First-principles data

Task: estimate the r²SCAN+rVV10 result for a (101) slab of VTiGe (P4/nmm) (9.5 Å thick film).
Answer: calculated band-gap energy 0.00 eV

Task: estimate the DFT-LDA result for a (10-11) slab of Zr3Hf2N4 (P-3m1) (10.9 Å thick film).
Answer: work function 3.22 eV

Q: What does EAM (force field) give for PtNi2PdFe (P1)?
A: The bulk modulus K is 184 GPa.

Q: What does r2SCAN meta-GGA give for Al2Ga3InMn6 (Cm)?
A: The ΔH_f is -0.18 eV per atom.

Q: What does PET-OMAD-S (machine-learned potential) give for Zn3Cd3S4Se2 (C2)?
A: The bulk modulus K is 63 GPa.

Task: estimate the r²SCAN+SOC result for a (010) slab of Hf3PTe3 (P21/m) (9.6 Å thick film).
Answer: mean density of states in a window of roughly ±0.2 eV centred on E_F 0.407 states/eV per atom

Q: What does HSE03 give for PrAlH6 (R-3m)?
A: The net magnetic moment μ is 0.25 μ_B/atom.

Q: What does EAM (force field) give for a (10-11) slab of Ag2Pt3 (R-3m) (7.2 Å thick film)?
A: The surface energy σ is 1.85 J m-2.

Task: estimate the r2SCAN meta-GGA result for a neutral Cu-on-S antisite defect in pyrite-type CuS2 (periodic cell with 24 atoms) (remark: doubtful: the average over energy may be far from the value at the Fermi level itself, and can even change the other way).
Answer: mean density of states in a window of roughly ±0.4 eV centred on E_F 0.488 states/eV per atom

Task: estimate the PET-OMat-S (machine-learned potential) result for a neutral Ti vacancy (next to 12 Ti) in Ti7Al (Fm-3m) (32-atom cell, Al-rich).
Answer: formation energy 1.05 eV

Q: What does r2SCAN meta-GGA give for Cs substituting for Ba in Ba2Se3 (Cmc21) (1 in 12)?
A: The energy of substitution is 2.83 eV.

Q: What does r2SCAN meta-GGA give for Hg2ZnO3 (Cmc21)?
A: The ΔH_f is -0.70 eV per atom.

Task: estimate the DFT (PBEsol) result for a (10-10) film of CaAuSb (about 8 Å thick, with Hg for the outermost Au).
Answer: mean density of states in a window of roughly ±0.2 eV centred on E_F 0.591 states/eV per atom

Q: What does DFT (PBEsol) give for CoBaSi (P4/nmm)?
A: The frequency of the lowest Γ-point optical mode (negative values denote imaginary frequencies) is 65.68 1/cm.

Q: What does r²SCAN+SOC give for a (110) slab of LuPo (Fm-3m) (13.0 Å thick film)?
A: The work function is 3.33 eV.

Q: What does HSE06 hybrid DFT give for a (001) slab of TiBaO3 (C2/c) (8.9 Å thick film)?
A: The calculated minimum direct energy gap is 5.171 eV.
Experiment gives bulk TiBaO3 (tetragonal, P4mm) a smallest direct gap of 3.13 eV (single crystal, 298 K, from k^2 extrapolation, optical absorption edge).

Q: What does r2SCAN meta-GGA give for SnTiCo2Cu2Se8 (C2/m)?
A: The ΔH_f is -0.52 eV per atom.

Q: What does PBEsol+SOC give for Sr incorporated on the Ta sublattice in M-TaYO4 (1 out of 4)?
A: The total magnetization of the cell is 2.998 Bohr magnetons, the highest spin magnetic moment among all atomic sites is 0.458 Bohr magnetons and the highest atom-resolved orbital moment m_L in absolute value is 0.003 Bohr magnetons.

Task: estimate the HSE06+D3 result for a nanosheet of Sn2S3Se (C2/m) (2-layer-thick film).
Answer: CBM depth below vacuum 4.95 eV

Q: What does DFT (PBEsol) give for Ta6MoC7 (C2/m)?
A: The mean density of states in a window of roughly ±0.4 eV centred on E_F is 0.333 states/eV per atom.

Q: What does r2SCAN meta-GGA give for Mo incorporated on the vanadium sublattice (8-fold site) in V5CAs3 (P63/mcm) (1 out of 20)?
A: The lattice constant a is 7.116 Å, the unit cell dimension c is 5.250 Å, the mean dopant–neighbour distance over the 8 closest atoms is 2.600 Å and the volume change per atom is 0.735 %.

Task: estimate the HSE06 hybrid DFT result for the (100) surface of Mg2Cd2ZnS5 (Imm2) (6.0 Å film).
Answer: CBM depth below vacuum 3.41 eV

Q: What does SOGGA give for Mn (Pm-3n)?
A: The mean density of states in a window of roughly ±0.2 eV centred on E_F is 1.692 states/eV per atom.

Q: What does DFT (PBEsol) give for a neutral Nb-on-Ga antisite in Nb6PdGa (Pm-3) (32-atom cell)?
A: The mean density of states in a window of roughly ±0.4 eV centred on E_F is 1.116 states/eV per atom.